DFT results

## tetragonal Zn3Mg2Se5 in I-4m2, tetragonal
r²SCAN results
directional harmonic mean hole mass ⟨1/mh*⟩⁻¹: 0.398 m₀

## Pb2HfZrO6 in Imm2
r²SCAN results
directional harmonic mean hole mass ⟨1/mh*⟩⁻¹: 1.318 m₀

## monoclinic CaSiP2O8 in C2/m, monoclinic
r2SCAN+D3(BJ)-ATM results
remark: doubtful
directional harmonic mean hole mass ⟨1/mh*⟩⁻¹: 1.746 m₀

## triclinic AlScZnSSe3 in P1, triclinic
PBEsol results
remark: doubtful
directional harmonic mean hole mass ⟨1/mh*⟩⁻¹: 1.986 m₀